crystal	functional	remark	average distance between bonded atoms [angstrom]	ΔEf [eV/atom]
a-Si0.5B0.22Li0.18Al0.1O1.57	r²SCAN+rVV10	a learned potential made the glass	1.656	-2.84
a-Si0.49Al0.17B0.17Ca0.17O1.66	r²SCAN+rVV10	a learned potential made the glass	1.823	-3.01
a-Si0.5K0.3B0.13Na0.07O1.38	r²SCAN+rVV10	a learned potential made the glass	2.179	-2.73
amorphous boron aluminum calcium oxynitride (Al/(B+Al+Ca) = 0.36, Ca/(B+Al+Ca) = 0.14, N/(N+O) = 0.5)	r²SCAN+rVV10	a learned potential made the glass	1.804	-2.00